DFT results

## Re3B (Cmcm, #63)
HSE results
remark: not checked against measurements; the lattice has imaginary phonons at 295 K in one or more functionals
specific Sharvin conductance, (001) plane: 0.831 ×10¹⁵ S/m²
specific Sharvin conductance, (100) plane: 0.907 ×10¹⁵ S/m²
specific Sharvin conductance, (010) plane: 0.523 ×10¹⁵ S/m²
specific Sharvin conductance, (110) plane: 0.886 ×10¹⁵ S/m²
specific Sharvin conductance, (101) plane: 0.921 ×10¹⁵ S/m²
specific Sharvin conductance, (011) plane: 0.762 ×10¹⁵ S/m²

## bare W(110), reaction MoCl5 → MoCl4* + Cl* at a full inhibitor layer of 2,2,6,6-tetramethyl-3,5-heptanedione (enol) (bound by Hthd → C11H19O2* + ½ H2; 1.3 per nm²), less one molecule per cell,, 1.48 nm² cell
optB88-vdW//r2SCAN+rVV10 results
remark: not checked against measurements; other bonds change too
reaction energy with the products still adsorbed, referenced to the separated reactants: -6.98 eV

## rock salt-type AlN:Zn,Mo (6.25% Zn, 2.08% Mo, relative to all cations), 0 GPa, Al44Zn3MoN48 quasirandom supercell, single configuration
HSE06 on r2SCAN+rVV10 geometries results
remark: the same calculation in r2SCAN+rVV10 missed its lab check
total energy difference with respect to the wurtzite phase: 309.3 meV per formula unit

## α-quartz SiO2(0001) with 9.7 F per nm², etch step (*O)2SiF2 + CF4(g) → (*O)SiF3 + *OCF3 (CF4 breaking the Si-O back bond), 1.44 nm² cell
r2SCAN+rVV10 results
Si-F distance at the transition state (a bond that the reaction forms): 1.67 Å
O-C distance at the transition state (a bond that the reaction forms): 2.37 Å
scissile F–C bond length in the transition structure: 2.49 angstrom
scissile Si–O bond length in the transition structure: 1.75 angstrom

## amorphous multicomponent oxide with In, Ga and Zn cations in a mole ratio of 1:3:2, Ga atom (bonded to 5 O at 1.90 to 2.05 Å), quenched, defect-free, sample ID 1
r²SCAN results
remark: such values missed their lab check; a learned potential made the glass
⁷¹Ga quadrupole coupling C_Q (eQV_zz/h): 18.4 MHz
η_Q: 0.34

## ZrAl3-type Pd3In (I4/mmm), r2SCAN structure
LAK results
specific Sharvin conductance, (001) plane: 0.247 ×10¹⁵ S/m²
specific Sharvin conductance, (100) plane: 0.280 ×10¹⁵ S/m²
specific Sharvin conductance, (110) plane: 0.274 ×10¹⁵ S/m²
specific Sharvin conductance, (101) plane: 0.275 ×10¹⁵ S/m²
specific Sharvin conductance, (111) plane: 0.277 ×10¹⁵ S/m²

## La-substituted wurtzite GaN (33.3% cation-site substitution), film orientation (0001), 0% biaxial strain, single quasi-random Ga32La16N48 supercell, mono-domain
DFT-LDA results
remark: the same calculation in r2SCAN+rVV10 missed its lab check
d33,f along the film normal: 5.37 pm/V

## an isolated pair of neutral H and Ru atoms, lowest electronic state found, classical scattering by the repulsive part of the potential, by centre-of-mass energy
scalar-relativistic CCSD(T) results
remark: not checked against measurements
momentum-transfer cross section at 100 eV: 1.05 Å²
momentum-transfer cross section at 300 eV: 0.512 Å²
momentum-transfer cross section at 1000 eV: 0.179 Å²
momentum-transfer cross section at 3000 eV: 0.0566 Å²

## 3-atom Al nucleus on a Ta(110) substrate, lowest total energy among the structures sampled, no cluster-surface reaction
RPBE results
remark: the same calculation in r2SCAN+rVV10 missed its lab check
binding energy per atom relative to isolated adatoms (positive = bound): 0.23 eV
energy to remove one atom from the cluster as an isolated adatom: 0.37 eV
excess energy per atom relative to the bulk metal: -0.37 eV
E_b = (E_slab + n E_atom − E_cluster/slab)/n: 3.53 eV

## clean Ru(0001) surface, reaction SiH3(NiPr2) → SiH2(NiPr2)* + H* (SiH3(NiPr2) = (diisopropylamino)silane) at a full inhibitor layer of (dimethylamino)trimethylsilane (bound by SiMe3(NMe2) → SiC5H14N* + ½ H2; 1.9 per nm²), surface cell area 1.57 nm², p = 10 Pa
transition-state theory on r2SCAN+rVV10 results
remark: not checked against measurements; other bonds change too; the inhibitors move aside, over an unknown barrier; with estimated vibrations
log10 of the backward rate constant (s⁻¹) at 250 °C: 11.2
log10 of the reaction probability per surface collision at 250 °C: 0.0

## H-terminated Si(111) with one H per top-layer Si atom, etch step (*Si)SiCl3 + Cl2(g) → *SiCl + SiCl4(g) (Cl2 breaking the last Si-Si back bond), 1.15 nm^2 surface supercell
r2SCAN+rVV10 results
remark: not checked against measurements
adsorption energy before reaction (negative if bound): -0.27 eV
E_rxn, isolated reactants to isolated products: -3.32 eV
reaction energy with products still adsorbed, relative to the separated reactants: -3.49 eV
desorption energy of the product molecule: 0.17 eV

## initially bare cubic TaN(100), after replacing 5.2 N per nm² by 3 F each, 0.77 nm² cell
r2SCAN+rVV10 results
remark: a rebuilt layer, which a real surface needn't reach; r2SCAN+rVV10's magnetism here may be an artefact; the slab may be too thin; the starting surface has a lower form
work function Φ: 4.05 eV
Φ(modified) − Φ(unmodified): 0.93 eV